DFT (LDA) run on PdNiGeSi in Pmc21, No. 26, uniaxially strained by +2.4% along [100] finished: volume = 13.6 Å³ per atom
DFT-PBEsol run on anatase TiO2 in I41/amd, No. 141, +1% (110) biaxial strain, out-of-plane dimension fixed finished: calculated electronic band gap = 2.07 eV [experimental value: unstrained TiO2 (anatase, I41/amd): band gap 3.2 eV (bulk)]
DFT-PBEsol run on Cu2C in Pnnm, No. 58 finished: N(E) within ~0.2 eV of E_F = 0.475 states/eV per atom
SevenNet-0+D3(BJ) (machine-learned potential) run on GaS in P63mc, No. 186, +1.12% shear, axes [1-100] and [11-20] finished: strain energy per atom = 0.197 meV/atom, shear stress τ = 0.264 GPa
DFT (LDA) run on ordered Ga0.5Al0.5N in P3m1, No. 156 (remark: doubtful: it includes the strain energy of another functional's geometry) finished: heat of formation = -1.19 eV per atom
SevenNet-l3i5 (machine-learned potential) run on ordered HgS0.75Se0.25 in P3m1, No. 156 (remark: without LO-TO splitting) finished: highest phonon wavenumber at q = 0 (without LO–TO splitting) = 260 cm-1
GW (G0W0 from PBE) run on tetragonal ZrO2, uniaxially strained by +2.4% along [001] finished: calculated lowest direct band-gap energy E_dir = 5.691 eV [experimental value: ZrO2 (tetragonal, P42/nmc): smallest direct gap 5.87 eV (film, nanostructure, 5 nm layers in Al2O3 nanolaminate, Al2O3 absorption subtracted, optical transmission and reflection)]
DFT-PBEsol run on LaBi2FeO6 in R3, No. 146, at 5 gigapascals (remark: doubtful) finished: harmonic mean of the directional hole effective masses = 2.099 m_0
DFT-PBE run on Cd2ZnS2Se in P3m1, No. 156, under biaxial strain of +1.5% in the (0001) plane finished: effective mass of electrons = 0.11 m_0
MS2 run on LaYTaNbO8 in P2, No. 3 finished: calculated electronic band gap = 3.80 eV
DFT-PBE run on La2RuAlO6 in C2/m, No. 12 finished: calculated electronic band gap = 0.00 eV
HSE06@PBE run on ordered Hg0.25Zn0.75S in Cm, No. 8 finished: calculated electronic band gap = 2.11 eV
DFT-PBEsol run on tausonite (SrTiO3), under biaxial strain of -1% in the (111) plane finished: strain energy per atom = 3.032 meV/atom, mean in-plane normal stress in the tension-positive convention = -3.856 GPa
DFT-PBEsol run on ordered Ta0.25Nb0.75Bi in C2, No. 5 finished: volume = 22.4 Å³ per atom
DFT-PBEsol run on InGaPSb in P3m1 finished: volume = 26.9 Å³ per atom
PET-MAD-S 1.6 (machine-learned potential) run on YGaN2 in P-4m2, No. 115, keeping the InGaN2 lattice finished: lowest optical phonon frequency at Γ (imaginary shown as negative) = 171.4 cm-1
DFT-PBE run on Ti2Mo2CN in I-4m2, No. 119 finished: volume = 12.8 Å³ per atom
DFT-r2SCAN run on AuCu3Sn4 in Pmma, No. 51, under biaxial strain of -1% in the (001) plane finished: lattice parameter a = 5.182 angstrom, b lattice parameter = 4.133 angstrom, cell parameter along the c axis = 14.68 angstrom, density = 9.108 g/cm3, mean nearest-neighbour (NN) spacing = 2.638 angstrom, minimum first-shell distance around Au = 2.591 angstrom
DFT-PBE run on CsCl-type CsI finished: density = 4.238 g/cm3, mean nearest-neighbour (NN) spacing = 4.044 angstrom, lattice parameter a = 4.669 angstrom, mean bond length between the I site and its 8 nearest neighbours = 4.044 angstrom [experimental value: density 4.51 g/cm³ (298 K, unactivated), a = 4.56 Å (CsCl type)]
PBE+D3(BJ) run on Al2Se2Te in R-3m finished: volume = 22.8 Å³ per atom
DFT-PBEsol run on delafossite AgTaN2 in R-3m (remark: doubtful: it includes the strain energy of another functional's geometry) finished: heat of formation = -0.74 eV per atom
DFT-PBEsol run on GeSb2SeTe3, 2D form (remark: doubtful) finished: ionization potential (IP) = 5.82 eV
DFT-PBE run on ordered Ga0.4Al0.6As in I-4m2, No. 119 finished: volume = 23.6 Å³ per atom
DFT-r2SCAN run on KMgBi in P4/nmm, No. 129 (remark: doubtful) finished: harmonic mean of the directional hole effective masses = 0.246 m_0